NiCoGeSi (P21, monoclinic), -1% (001) biaxial strain
functional: PBEsol
longest distance from Co to its first shell of neighbours: 2.871 Å
strain normal to the (001) plane: 1.147 %

Co2PdNiGe4 (Pm), -0.75% biaxial strain in the (001) plane
functional: PBEsol
longest distance from Co to its first shell of neighbours: 2.882 Å
strain normal to the (001) plane: 0.841 %

Sn2Co3Mn3 (Amm2, orthorhombic), -3% (001) biaxial strain
functional: PBE
longest distance from Co to its first shell of neighbours: 3.003 Å
strain normal to the (001) plane: 2.840 %

Co3La2 (Cmce, orthorhombic), uniaxial [001] strain of +2.4%
functional: PBEsol
longest distance from Co to its first shell of neighbours: 2.424 Å
mean transverse strain: -1.036 %

CoFeB2 (P21/m, monoclinic), uniaxial [001] strain of +1.5%
functional: PBEsol
longest distance from Co to its first shell of neighbours: 2.122 Å
mean transverse strain: -0.488 %

PdCo3 (C2/m, monoclinic), -1.5% (001) biaxial strain
functional: PBEsol
longest distance from Co to its first shell of neighbours: 2.643 Å

NiCo3B2 (Fmm2, orthorhombic), uniaxial [010] strain of +0.75%
functional: PBE
longest distance from Co to its first shell of neighbours: 2.682 Å
mean transverse strain: -0.253 %

NiPtCoFe (Pmmm, orthorhombic), -2% (001) biaxial strain
functional: PBE
longest distance from Co to its first shell of neighbours: 2.622 Å
strain normal to the (001) plane: 1.966 %

CoNiAl2 (Pm), -1.6% biaxial strain in the (001) plane
functional: PBEsol
longest distance from Co to its first shell of neighbours: 3.032 Å
strain normal to the (001) plane: 0.886 %

Ti2NbCo8Cu (Pmm2), -2% biaxial strain in the (001) plane
functional: r2SCAN
longest distance from Co to its first shell of neighbours: 2.785 Å
strain normal to the (001) plane: 2.026 %

SnCo3Nb3GeSi2 (Pm, monoclinic), uniaxial [100] strain of -1%
functional: r2SCAN
longest distance from Co to its first shell of neighbours: 2.605 Å
mean transverse strain: 0.371 %

Co4RuSi10 (Immm, orthorhombic)
functional: PBE
longest distance from Co to its first shell of neighbours: 2.336 Å